{"formula": "Ag3TeSe", "sg": "R32", "xc": "DFT (r2SCAN)", "mean Bader atomic volume of silver [Å^3]": 20.0, "mean Bader atomic volume of tellurium [Å^3]": 31.4, "mean Bader atomic volume of selenium [Å^3]": 26.8}
{"formula": "ZrMg₆O₈", "sg": "#225", "xc": "DFT (r2SCAN)", "mean Bader atomic volume of magnesium [Å^3]": 4.7, "mean Bader atomic volume of zirconium [Å^3]": 9.2, "mean Bader atomic volume of oxygen [Å^3]": 15.1}
{"formula": "AuAgBa₄I₂", "sg": "#10", "xc": "r²SCAN+rVV10", "mean Bader atomic volume of barium [Å^3]": 32.2, "mean Bader atomic volume of silver [Å^3]": 46.6, "mean Bader atomic volume of gold [Å^3]": 47.0, "mean Bader atomic volume of iodine [Å^3]": 54.4}
{"formula": "Ga₂PtIrSr", "sg": "#129", "xc": "DFT (r2SCAN)", "mean Bader atomic volume of strontium [Å^3]": 17.5, "mean Bader atomic volume of iridium [Å^3]": 23.1, "mean Bader atomic volume of platinum [Å^3]": 27.5, "mean Bader atomic volume of gallium [Å^3]": 14.4}
{"formula": "UScMg₂O₆", "sg": "#146", "xc": "r²SCAN+U", "mean Bader atomic volume of magnesium [Å^3]": 4.8, "mean Bader atomic volume of scandium [Å^3]": 8.6, "mean Bader atomic volume of uranium [Å^3]": 15.3, "mean Bader atomic volume of oxygen [Å^3]": 14.2}
{"formula": "Heusler GaNi₂Sc", "xc": "DFT (r2SCAN)", "mean Bader atomic volume of scandium [Å^3]": 9.7, "mean Bader atomic volume of nickel [Å^3]": 14.7, "mean Bader atomic volume of gallium [Å^3]": 14.6}
{"formula": "CdTiP₂O₈", "sg": "#12", "xc": "DFT (r2SCAN)", "mean Bader atomic volume of cadmium [Å^3]": 15.0, "mean Bader atomic volume of titanium [Å^3]": 6.8, "mean Bader atomic volume of phosphorus [Å^3]": 2.8, "mean Bader atomic volume of oxygen [Å^3]": 14.7}
{"formula": "BiBO3", "sg": "Pna21", "xc": "DFT (r2SCAN)", "mean Bader atomic volume of bismuth [Å^3]": 17.9, "mean Bader atomic volume of boron [Å^3]": 1.6, "mean Bader atomic volume of oxygen [Å^3]": 14.7}
{"formula": "Bi₆LaCa", "sg": "#123", "xc": "r²SCAN+rVV10", "mean Bader atomic volume of calcium [Å^3]": 15.3, "mean Bader atomic volume of lanthanum [Å^3]": 24.2, "mean Bader atomic volume of bismuth [Å^3]": 34.1}
{"formula": "InAu₄Ba₅", "sg": "#123", "xc": "DFT (r2SCAN)", "mean Bader atomic volume of barium [Å^3]": 28.1, "mean Bader atomic volume of gold [Å^3]": 36.5, "mean Bader atomic volume of indium [Å^3]": 44.0}
{"formula": "Sn₂La₈Ge", "sg": "#12", "xc": "DFT (r2SCAN)", "mean Bader atomic volume of lanthanum [Å^3]": 30.1, "mean Bader atomic volume of tin [Å^3]": 41.1, "mean Bader atomic volume of germanium [Å^3]": 33.9}
{"formula": "RbO₄", "sg": "#64", "xc": "DFT (r2SCAN)", "mean Bader atomic volume of rubidium [Å^3]": 25.1, "mean Bader atomic volume of oxygen [Å^3]": 15.9}
{"formula": "Al₉Pt₃Y", "sg": "#155", "xc": "DFT (r2SCAN)", "mean Bader atomic volume of yttrium [Å^3]": 15.6, "mean Bader atomic volume of platinum [Å^3]": 40.0, "mean Bader atomic volume of aluminum [Å^3]": 10.0}
{"formula": "V₂RhTe₆", "sg": "#12", "xc": "r²SCAN+rVV10", "mean Bader atomic volume of rhodium [Å^3]": 17.5, "mean Bader atomic volume of vanadium [Å^3]": 11.2, "mean Bader atomic volume of tellurium [Å^3]": 31.7}
{"formula": "Y3Ag3Zn2", "sg": "P-62m", "xc": "DFT (r2SCAN)", "mean Bader atomic volume of yttrium [Å^3]": 16.8, "mean Bader atomic volume of silver [Å^3]": 26.9, "mean Bader atomic volume of zinc [Å^3]": 22.4}
{"formula": "InZnTi₄N₂", "sg": "#187", "xc": "DFT (r2SCAN)", "mean Bader atomic volume of titanium [Å^3]": 10.2, "mean Bader atomic volume of zinc [Å^3]": 20.9, "mean Bader atomic volume of indium [Å^3]": 24.2, "mean Bader atomic volume of nitrogen [Å^3]": 11.6}
{"formula": "WRu2Pt", "sg": "P4/mmm", "xc": "DFT (r2SCAN)", "mean Bader atomic volume of tungsten [Å^3]": 12.9, "mean Bader atomic volume of ruthenium [Å^3]": 14.0, "mean Bader atomic volume of platinum [Å^3]": 16.5}
{"formula": "C₁₂H₂₀CuN₁₂Na₂O₁₈", "sg": "#2", "xc": "r²SCAN+rVV10", "mean Bader atomic volume of sodium [Å^3]": 8.5, "mean Bader atomic volume of copper [Å^3]": 11.5, "mean Bader atomic volume of carbon [Å^3]": 3.8, "mean Bader atomic volume of oxygen [Å^3]": 17.7, "mean Bader atomic volume of nitrogen [Å^3]": 12.7, "mean Bader atomic volume of hydrogen [Å^3]": 2.0}
{"formula": "YIn2", "sg": "Imma", "xc": "DFT (r2SCAN)", "mean Bader atomic volume of yttrium [Å^3]": 18.8, "mean Bader atomic volume of indium [Å^3]": 29.0}
{"formula": "Ga₂Zr", "sg": "#74", "xc": "DFT (r2SCAN)", "mean Bader atomic volume of zirconium [Å^3]": 15.9, "mean Bader atomic volume of gallium [Å^3]": 18.2}
{"formula": "EuClF", "sg": "P4/nmm", "xc": "DFT (r2SCAN)", "mean Bader atomic volume of europium [Å^3]": 18.3, "mean Bader atomic volume of chlorine [Å^3]": 27.2, "mean Bader atomic volume of fluorine [Å^3]": 12.7}
{"formula": "Ga₈Pd", "sg": "#139", "xc": "DFT (r2SCAN)", "mean Bader atomic volume of palladium [Å^3]": 17.7, "mean Bader atomic volume of gallium [Å^3]": 17.7}
{"formula": "Mo3Mn3N", "sg": "Fd-3m", "xc": "DFT (r2SCAN)", "mean Bader atomic volume of molybdenum [Å^3]": 15.0, "mean Bader atomic volume of manganese [Å^3]": 11.9, "mean Bader atomic volume of nitrogen [Å^3]": 8.8}
{"formula": "TiNa₃CsO₄", "sg": "#2", "xc": "DFT (r2SCAN)", "mean Bader atomic volume of cesium [Å^3]": 32.8, "mean Bader atomic volume of sodium [Å^3]": 9.1, "mean Bader atomic volume of titanium [Å^3]": 8.4, "mean Bader atomic volume of oxygen [Å^3]": 20.0}
{"formula": "CuYbCeTe₃", "sg": "#63", "xc": "r²SCAN+rVV10", "mean Bader atomic volume of cerium [Å^3]": 22.0, "mean Bader atomic volume of ytterbium [Å^3]": 18.7, "mean Bader atomic volume of copper [Å^3]": 16.3, "mean Bader atomic volume of tellurium [Å^3]": 39.4}
{"formula": "Ga₂Rh₃Mo", "sg": "#123", "xc": "DFT (r2SCAN)", "mean Bader atomic volume of molybdenum [Å^3]": 13.9, "mean Bader atomic volume of rhodium [Å^3]": 16.0, "mean Bader atomic volume of gallium [Å^3]": 10.6}
{"formula": "rubidium superoxide (RbO₂)", "sg": "#71", "xc": "DFT (r2SCAN)", "mean Bader atomic volume of rubidium [Å^3]": 25.4, "mean Bader atomic volume of oxygen [Å^3]": 16.8}
{"formula": "Co₂CdF₆", "sg": "#162", "xc": "r²SCAN+U", "mean Bader atomic volume of cadmium [Å^3]": 14.5, "mean Bader atomic volume of cobalt [Å^3]": 9.2, "mean Bader atomic volume of fluorine [Å^3]": 13.7}
{"formula": "Cu₅Mn₂O₁₈P₄", "sg": "#5", "xc": "r²SCAN+U", "mean Bader atomic volume of copper [Å^3]": 10.7, "mean Bader atomic volume of manganese [Å^3]": 7.8, "mean Bader atomic volume of phosphorus [Å^3]": 2.8, "mean Bader atomic volume of oxygen [Å^3]": 13.7}
{"formula": "Bi₄SnIn₂Ba₂", "sg": "#12", "xc": "r²SCAN+rVV10", "mean Bader atomic volume of barium [Å^3]": 29.7, "mean Bader atomic volume of indium [Å^3]": 27.1, "mean Bader atomic volume of tin [Å^3]": 30.3, "mean Bader atomic volume of bismuth [Å^3]": 40.9}
{"formula": "Al₂NiZr₆", "sg": "#189", "xc": "DFT (r2SCAN)", "mean Bader atomic volume of zirconium [Å^3]": 18.7, "mean Bader atomic volume of nickel [Å^3]": 21.4, "mean Bader atomic volume of aluminum [Å^3]": 24.6}
{"formula": "ScPdBiSe₃", "sg": "#11", "xc": "r²SCAN+rVV10", "mean Bader atomic volume of bismuth [Å^3]": 23.2, "mean Bader atomic volume of palladium [Å^3]": 17.0, "mean Bader atomic volume of scandium [Å^3]": 10.7, "mean Bader atomic volume of selenium [Å^3]": 28.6}